Computed values

rhombohedral praseodymium aluminate; r2SCAN+D3; K_0 210 GPa
Na₂Ga₂GeS₆ in Fdd2, #43, at the r²SCAN equilibrium geometry; G0W0 and the Bethe-Salpeter equation, for the lowest exciton, which may be dark or indirect; theoretical E_g (optical) 4.04 eV [experimental value: band gap = 3.29 eV (orthorhombic)]